Crystal & System & Theory & Remark & ⁹³Nb Fermi contact hyperfine coupling a$_{iso}$ [MHz] \\
\hline
m-ZrO$_{2}$ & Nb replacing Zr neighboring a vacant O site, charge 0, spin 1/2, on the O site with 4 Zr at a mean 2.21 Å, about C1 symmetry, nucleus: Nb with 6 O at 2.04 to 2.26 Å, part of the defect and with the most spin & HSE06 & transition-metal guests' couplings missed their lab check; much of the isotropic part may be the PAW potential's error; the PAW potential put a test molecule's isotropic part far off; the orbital term is left out, and may be large & -170 \\